Calculated properties

crystal  space group  case  method  defect formation energy E^f for a mid-gap Fermi level [eV]
CuInGeSe4  I-4  Al on Ge's site, in the growth that favours it most  r2SCAN+rVV10 with HSE06 band edges  0.09